DFT results

formula & space group & case & method & surface energy σ [J m-2] \\
\hline
BiInO3 & Pna21 & (010) surface, 8.4 Å film & GGA-PBEsol & 0.88 \\
Ga3NbZr4 (101) surface & I4/mcm, No. 140 & 9.4-Å-thick slab & GGA-PBEsol & 1.99 \\
Cd2SeTe (010) surface & Cm, No. 8 & 4.5-Å-thick slab & GGA-PBEsol & 0.23 \\
Ba2MgAu6Si & R-3m & (11-20) surface, 13.5 Å film & GGA-PBEsol & 0.73 \\